## monoclinic PdIr3Fe3Mn in C2/m
r2SCAN results
atomic volume: 13.7 Å³/atom